DFT results

Formula & System & Functional & Remark & Energy of the transition state relative to the neutral dangling bond alone, H2 in the gas and a hole at the valence edge of Si0.5Ge0.5 [eV] & Energy of the final state relative to the neutral dangling bond alone, H2 in the gas and a hole at the valence edge of Si0.5Ge0.5 [eV] \\
\hline
Ge dangling bond backed by two Si and one Ge near the interface of SiO2 on relaxed Si0.5Ge0.5(001) & 1.4 Å into the Si0.5Ge0.5 from interface 1, total charge +1, reaction: Ge-H + H on an anion → bare Ge + H2 & HISS & one path at one site in one model; the same calculation in HSE06 missed its lab check & 0.41 & -0.02 \\